Calculated properties

Calculations on the reaction Ru(acac)2(CO)2* → Ru(CH3C(O)CHC(CH2)O)(acac)(CO)2* + H* on Ru(10-15) precovered with 8.9 H per nm² (1.69 nm² cell, acac: acetylacetonate) with RPBE//rev-vdW-DF2 (remark: any barrier to entering the layer is left out) yield a transition-state level on the energy profile, with the gas-phase reactant as zero of 2.35 eV.
With optB88-vdW//rev-vdW-DF2, we obtain for the reaction MoOCl3* → MoOCl2* + Cl* on Mo(110) precovered with 3.6 C2H5 per nm² (1.12 nm² cell) (remark: the same calculation in rev-vdW-DF2 missed its lab check on clean surfaces' barriers; the layer rearranges into a higher form than its reference, and a lower one may exist; further bonds break past the saddle) a transition-state level on the energy profile, with the gas-phase reactant as zero of -4.39 eV and a ΔETS relative to the clean surface (gas-phase reference for both) of 0.71 eV.
Calculations on (CH3)2NNH2* → CH3N(CH2)NH2* + H* on Ir(111) precovered with 7.8 Cl/nm² (1.03 nm² cell) with r2SCAN+rVV10//rev-vdW-DF2 (remark: the same calculation in rev-vdW-DF2 missed its lab check on clean surfaces' barriers; the search may have missed a lower arrangement of the layer; any barrier to entering the layer is left out) yield a transition-state level on the energy profile, with the gas-phase reactant as zero of -0.80 eV.